| crystal | system | theory | remark | ⁷¹Ga C_Q magnitude averaged over all sites [MHz] | average magnitude of C_Q(⁷¹Ga) for the 39 Ga atoms bonded to 4 O [MHz] | average magnitude of C_Q(⁷¹Ga) for the 21 Ga atoms bonded to 5 O [MHz] |
|---|---|---|---|---|---|---|
| a-Ga-Zn-O (cation ratio Ga:Zn = 5:1) | 60 Ga atoms, quenched structure 2, no defects | r2SCAN with semicore states | such values missed their lab check; a learned potential made the glass | 18.3 | 19.3 | 16.5 |